Formula  Space group  System  Functional  Remark  Ionization potential [eV]
NaAlI4  I-4  (100) surface, 7.1 Å film  DFT-r2SCAN  -  6.8
indium arsenate  No. 141  (110) surface, 9.7 Å thick film  r²SCAN+rVV10  -  8.2
GeO2  Cc  (010) surface, 13.4 Å film  DFT-r2SCAN  doubtful: the cells may differ in a second way, such as a distortion that only some of them made, so their differences needn't come from the stated change  7.8
BaZnSn  P63/mmc  (11-20) surface, 4.6 Å film  r²SCAN+SOC  -  3.1
β-indium monoselenide  -  ultrathin sheet, 2-layer slab  DFT (LDA)  -  5.8
AlAs₂Ga₅P₄  No. 8  (010) surface, 11.7 Å thick film  HISS+SOC  -  6.0
Ba₃MoO₆  No. 12  (010) surface, 12.1 Å thick film  BEEF-vdW  doubtful: the cells may differ in a second way, such as a distortion that only some of them made, so their differences needn't come from the stated change  4.9
ordered Rb₀.₈K₀.₂H  No. 166  (112̄0) surface, 6.2 Å thick film  DFT-HSE06  -  3.8
LiLa2NbO6  P21/c  (010) surface, 8.6 Å film  DFT-HSE06  -  6.3
S₆Sn₂Ti  No. 162  ultrathin sheet, 1 ML  DFT (LDA)  -  6.6
GaMgNO  No. 29  (100) surface, 5.6 Å thick film  DFT (LDA)  -  5.4
AlAuLiSc  No. 216  (110) surface, 4.5 Å thick film  DFT-PBEsol  -  3.6
chromium disulfide  No. 160  ultrathin sheet, 3-layer slab  DFT (LDA)  doubtful  5.7
CdSe₅Sn₄  No. 87  (100) surface, 14.0 Å thick film  DFT-HSE06  -  4.4
Sn3Pt2S10  C2/m  sheet, 1 layer  HISS  -  7.4
CdPb₂STe₂  No. 164  (112̄0) surface, 8.7 Å thick film  DFT-r2SCAN  -  5.0
Fr3OI  P63/mmc  (10-10) surface, 14.1 Å film  DFT-r2SCAN  -  3.3
CuC₂NH₂Br  No. 2  ultrathin sheet, 1 ML  revTPSS  -  4.4
La₂O₆SnSr  No. 14  (001) surface, 6.0 Å thick film  N12  -  5.1
cesium selenide  -  (010) surface slab, thickness of about 10 Å, with substitution of the outermost Cs by K  DFT-HSE06  -  3.7
KRbS  No. 62  (110) surface, 10.6 Å thick film  DFT-r2SCAN  -  3.1
Ag₃PSe₄  No. 31  (100) surface, 11.8 Å thick film  HSE12  -  6.0
AsIrTe  No. 198  (001) surface, 6.2 Å thick film  r²SCAN+rVV10  -  5.1
rubidium tin trichloride  No. 38  (010) surface, 11.4 Å thick film  rev-vdW-DF2  doubtful: the cells may differ in a second way, such as a distortion that only some of them made, so their differences needn't come from the stated change  5.6